Task: estimate the r²SCAN result for Zr2VMn3 in P63/mmc.
Answer: shear modulus of elasticity 62 GPa and E-modulus 147 GPa

Task: estimate the rev-vdW-DF2 result for O2 W1 in P63/mmc.
Answer: net spin moment 0.00 μB/atom

Q: What does r²SCAN give for CdUO4 in Cmmm (no spin)?
A: The K_0 is 133 GPa.

Q: What does DD-r²SCANH with spin-orbit coupling give for O7 Pd1 S2 in Cmcm?
A: The theoretical bandgap is 4.59 eV.

Task: estimate the r²SCAN result for Ba1 Cs2 O8 Te2 in Cm.
Answer: density ρ 4.93 g/cm3, ΔE vs. competing phases 35 meV per atom and cohesive energy per atom 4.05 eV atom⁻¹

Q: What does G0W0@HSE06 give for K2 Li1 O12 Ti5 in P1 (start: HSE06)?
A: The bandgap from single-shot GW on top of HSE06 is 2.99 eV, the G0W0/HSE06 lowest spin-allowed direct bandgap is 3.01 eV, the CBM spin splitting ΔE_CBM (G₀W₀/HSE06) is 2.39 eV and the VBM exchange splitting ΔE_ex (G₀W₀/HSE06) is 0.04 eV.

Task: estimate the HSE06 result for C1 N1 Th1 in C2/m.
Answer: theoretical min. direct gap 2.91 eV

Task: estimate the r²SCAN+rVV10 result for Sn2SiO6 in P21/c.
Answer: net spin moment 0.00 μB/atom

Task: estimate the r²SCAN+U result for Cu2 O5 Y2 in P21/m.
Answer: theoretical min. direct gap 1.13 eV

Q: What does PBEsol give for Ge3 Mn3 Ta1 Ti2 in Amm2?
A: The K_0 is 194 GPa.

Task: estimate the r²SCAN result for Co4 Mn3 Pt1 in P-6m2 (NSP calculation).
Answer: K_0 291 GPa

Q: What does r²SCAN give for Cu2 Pt1 Ti1 in I4/mmm?
A: The formation energy per atom is -0.40 eV atom⁻¹.

Q: What does r²SCAN give for Gd2 Ge2 Sc1 in P4/mbm?
A: The theoretical bandgap is 0.00 eV.

Task: estimate the HSE06 result for Pb1 Se4 Sr3 in Pm-3m.
Answer: theoretical bandgap 1.79 eV

Q: What does r²SCAN give for Mg2Co2H in P4/mmm?
A: The density ρ is 4.60 g/cm3, the ΔE vs. competing phases is 180 meV per atom, the cohesive energy per atom is 2.96 eV atom⁻¹ and the DOS at E_F is 0.18 per eV per atom.

Task: estimate the r²SCAN result for Ce1 Hg1 O3 Rb1 in C2/m.
Answer: net spin moment 0.00 μB/atom

Q: What does r²SCAN+rVV10 give for PtSnS2 in Pc?
A: The theoretical min. direct gap is 0.87 eV.

Task: estimate the r²SCAN result for a (110)-oriented O8 Si1 Zr3 surface in I-42m.
Answer: surface energy σ 1.48 J m⁻²

Q: What does r²SCAN give for CaRuSb2Te6 in P2/m?
A: The theoretical bandgap is 0.00 eV.

Task: estimate the r²SCAN result for H6 Ir1 Mg1 Na1 in F-43m.
Answer: average volume per atom 8.8 Å³/atom

Task: estimate the r²SCAN+rVV10 result for F8 Te1 Ti1 in Pbca.
Answer: average volume per atom 13.9 Å³/atom

Q: What does r²SCAN give for Co1 Ga1 Mn1 in Pnma?
A: The theoretical bandgap is 0.00 eV.

Task: estimate the r²SCAN+U+rVV10 result for Fe2O(SO4)2·8H2O in P-1.
Answer: largest local moment 3.77 Bohr magnetons, magnetization 0.00 T and energy change from FM to the most stable non-FM ordering -171 meV per magnetic atom

Q: What does r²SCAN give for MnRuAs in P-62m?
A: The K_0 is 172 GPa.

Q: What does HSE06 give for Ca2 Ge2 Mn1 O12 Sr2 Ti1 in P1?
A: The theoretical band gap with SOC is 2.95 eV.

Q: What does r²SCAN give for B22 Rh9 Sc6 Y4 Zr4 in P6/mmm?
A: The formation energy per atom is -0.91 eV atom⁻¹.

Q: What does PET-MAD, harmonic, on a structure that the potential relaxed and DFT didn't give for RhZn3Sb3 in P21/m?
A: The minimum optical mode frequency at Γ from a machine-learning force field (MLFF, imaginary modes negative) is 42 cm-1, the ω_max(Γ) (MLIP, no LO-TO splitting) is 240 cm-1, the lowest cell-doubling zone-boundary phonon frequency (MLIP, imaginary modes shown as negative) is 23 cm-1, the MLIP minimum phonon frequency ω_min (negative if imaginary, otherwise 0) is 0 cm-1, the maximum phonon frequency (machine-learning potential) is 240 cm-1 and the average vibrational frequency calculated with a machine-learned force field is 115 cm-1.

Q: What does PBEsol+DMFT at 600 K with a fixed double counting, paramagnetic give for Fe1 H1 La1 Si1 in Pnma?
A: The band gap of the paramagnetic state from DMFT is 0.0 eV, the DMFT mass renormalization is 1.90, the linear specific-heat coefficient γ (DMFT, per f.u.) is 16.4 mJ/(mol K²), the maximum DMFT instantaneous local moment √⟨m_z²⟩ is 2.05 Bohr magnetons and the largest long-lived local moment along one axis in paramagnetic DMFT is 1.00 Bohr magnetons.
In experiments on Fe1 H1 La1 Si1 (ZrCuSiAs type, P4/nmm), the band gap is 0 eV (a metal, no gap).

Task: estimate the r²SCAN result for Ag2 F6 K1 in P4/m.
Answer: density ρ 4.04 g/cm3 and cohesive energy per atom 3.02 eV atom⁻¹

Task: estimate the r²SCAN result for Ca6 Li1 N6 Ni5 in P2/m.
Answer: largest local moment 0.70 Bohr magnetons, magnetization 0.00 T and energy change from FM to the most stable non-FM ordering -21 meV per magnetic atom

Q: What does HSE06 give for ordered BeTe0.5Se0.5 in I-42d?
A: The theoretical min. direct gap is 2.95 eV.

Q: What does HSE06 give for Mg1 Sb2 Sn1 in I-42d?
A: The theoretical bandgap is 1.03 eV.